DFT results

Compound, Symmetry, System, Functional, Remark, Work function φ [eV]
praseodymium vanadium germanide (PrVGe3), No. 194, "(10-11) surface, terminated by 2 Ge over V", DFT-r2SCAN, -, 4.72
SrHgSn intermetallic, No. 186, "(0001) surface, terminated by half a plane of Sr over Sn", DFT-r2SCAN, -, 2.39
potassium europium copper telluride (KEuCu2Te4), No. 99, "(001) surface, terminated by 2 Te over Eu", r²SCAN+rVV10, -, 5.11
ScTiNi2Sn2 intermetallic, No. 160, "(10-11) surface, terminated by Sc over Sn", DFT-r2SCAN, -, 3.21
purple gold (AuAl2), -, "(100) surface, terminated by half a plane of Au over 2 Al", DFT-r2SCAN, -, 4.53
Ca11Bi10, I4/mmm, "(110) surface, ending in 2 Ca (out of Ca4Bi) over Ca4Bi8", r²SCAN+rVV10, -, 2.53
CuMn3(PO4)4, Pm, "(001) surface, ending in O over P, O, 2 O and Cu", DFT-r2SCAN, "The work function lies outside the usual range, so it may be wrong", 8.82
NdNi2Sn2 intermetallic, No. 129, "(100) surface, terminated by NdNi2Sn2 over NdNi2Sn2", DFT-r2SCAN, -, 4.16
NiAsSe (110), No. 198, terminated by half a plane of Se over Ni2AsSe, DFT-r2SCAN, -, 5.16
BaCaAu3, Cmcm, "(001) surface, ending in BaCaAu3 over BaCaAu3", DFT-r2SCAN, -, 3.05
titanium tungsten boride (TiW4B6), No. 65, "(110) surface, terminated by half a plane of B over W, B and W", DFT-r2SCAN, -, 4.62
TbPtIn intermetallic, No. 189, "(10-10) surface, terminated by Tb over Pt", DFT-r2SCAN, -, 3.51